Within GGA-PBEsol, Nb3MoRu2 [Cmmm] is found to have a cell volume per atom of 15.7 Å³/atom.
La2IrTe [R-3m] was studied in optB88-vdW, where its near-Fermi-level density of states (DOS, window half-width ≈ 0.2 eV) equals 0.662 states/eV per atom and its ⟨v_F⟩ equals 4.130 10⁵ m/s.
MoIr [P4/mmm] (on the lattice of VIr) was studied in DFT-LDA, where its near-Fermi-level density of states (DOS, window half-width ≈ 0.2 eV) equals 0.460 states/eV per atom and its ⟨v_F⟩ equals 7.856 10⁵ m/s.
Hf2SnSb3 [P-4m2, no. 115] ((100) plane strained biaxially by +0.75%) was studied in r²SCAN, where its calculated band gap equals 0.00 eV.
CuAu2AsTe4 [I-42m, no. 121] was studied in TM, where its near-Fermi-level density of states (DOS, window half-width ≈ 0.2 eV) equals 0.457 states/eV per atom.
Al2BP3 [P3m1] was studied in GGA-PBEsol, where its cell volume per atom equals 17.4 Å³/atom.
TiMnRhSn [F-43m, no. 216] (lattice parameters set to TiMnCoSn values) was studied in GGA-PBEsol (remark: without LO-TO splitting), where its top zone-centre optical mode equals 279 1/cm.
Cu6SnWSe7S [R3m] was studied in r²SCAN, where its cell volume per atom equals 22.0 Å³/atom.